Calculated properties

With r²SCAN on HSE06 geometries, we obtain for the Cl-C pair (ClO–CO) in sapphire (alumina) (charge 0, spin 1/2, about C1 symmetry, nucleus: Cl with 4 Al at 2.15 to 2.28 Å, part of the defect, 2.62 Å from the atom with the most spin) (remark: the isotropic part lacks core polarization; in a test radical the isotropic part was over 25% off the all-electron value) an isotropic ³⁵Cl hyperfine coupling a of 60.7 MHz and an axial ³⁵Cl hyperfine coupling b (A∥ = a + 2b) of 7.08 MHz.
Calculations on the vacancy-Cl pair (VO–ClO) in monoclinic zirconia (charge +2, spin 1/2, on the O site with 3 Zr at a mean 2.09 Å and the O site with 3 Zr at a mean 2.09 Å, about C1 symmetry, nucleus: Cl with 4 Zr at 2.43 to 3.01 Å and 4 O at 2.70 to 2.77 Å, part of the defect, 3.88 Å from the atom with the most spin) with r²SCAN on HSE06 geometries (remark: the isotropic part lacks core polarization; in a test radical the isotropic part was over 25% off the all-electron value) yield an isotropic ³⁵Cl hyperfine coupling a of 37.9 MHz and an axial ³⁵Cl hyperfine coupling b (A∥ = a + 2b) of 3.91 MHz.